First-principles data

Zn2Sn2P3As in C2 / MACE-MPA-0 (machine-learned potential) / Hill-averaged shear modulus GH: 31.56 GPa / aggregate Young's modulus Y (VRH): 82.21 GPa / isotropic Poisson ratio (VRH): 0.302
double perovskite Ca2FeOsO6 in P2_1/c, (010) facet, 5.5 Å thick film / r2SCAN+rVV10 (remark: doubtful: the run may have ended in a false, metastable or unconverged electronic or spin state) / ionization energy: 4.64 eV